compound, case, functional, remark, result
clean Si(100) surface with the p(2×2) buckled-dimer reconstruction, "one impact of a neutral 25 eV H atom, arriving at 90° to the surface plane, directed at a point 0.1 Å from the highest silicon atom, line of approach 0.10 Å from top Si and 1.82 Å from Si 1.4 Å down from the top, target at 0 K, as the force on the impinging particle reaches its maximum", PBEsol on r²SCAN geometries, "not checked against measurements; the pseudopotentials make the closest collision's repulsion too low; one trajectory, not a mean", potential energy with respect to the substrate at rest and the projectile at infinite separation 23.79 eV
the gas-phase ligand exchange SiH(CH3)3 + AlCl3 → SiHCl(CH3)2 + Al(CH3)Cl2, -, PBE0-D3(BJ)//ωB97X-D3(BJ), not checked against measurements, activation enthalpy at 298 K relative to the separated reactants on the singlet surface 96.3 kJ/mol